Calculated properties

aqueous [VO2(C2H3O2)(OH)]⁻, tetrahedral, singlet, ligand bound by 1 carboxyl O; ligand, in any protonation state: acetate | ωB97M-V/SMD//B3LYP-D4 with no outer waters | Wiberg bond order between vanadium and the coordinated carboxyl oxygen 0.55 | Wiberg bond order, V–oxo (minimum) 1.73 | highest V–oxo Wiberg bond order 1.75 | Wiberg bond index (WBI) between V and the hydroxo ligand 0.82